## clean Ir(111) compared with amorphous HfO₂ with an OH density of 6.7 nm⁻², initial uptake of tetrakis(dimethylamido)hafnium with no inhibitor, precursor pressure of 10 Pa
transition-state theory on rev-vdW-DF2//r²SCAN+rVV10 (no better than guessing on published processes) results
remark: this method missed its lab check on sticking probabilities; first steps on ideal surfaces, not a film's selectivity; one patch of a glass that a learned potential made; this approach missed its lab check on selectivity; uptake on Ir(111) may be too high
log10(R_Ir(111)/R_HfO₂) for uptake at 150 °C: 0.0
log10(R_Ir(111)/R_HfO₂) for uptake at 250 °C: 0.0
log10(R_Ir(111)/R_HfO₂) for uptake at 350 °C: 0.2